Computed values

| compound | case | functional | remark | energy of the final state relative to the neutral passivated site alone and H2O in the gas [eV] |
|---|---|---|---|---|
| Si_2O≡Si dangling bond near the Si(001)/HfSiO₄ interface | 0.6 Å into the Si from interface 2, the lower (001) face of Si against HfSiO4, total charge 0, reaction: Si-Cl + H2O → Si-OH + HCl | HISS | one path at one site in one model; not checked against measurements | 0.61 |
| a Si dangling bond (backed by two Si and one O) near the interface of HfO2 on Si(001) | 0.4 Å into the Si from interface 1, the upper (001) face of Si against HfO2, total charge 0, reaction: Si-H + H2O → Si-OH + H2 | r2SCAN | one path at one site in one model; not checked against measurements | -0.76 |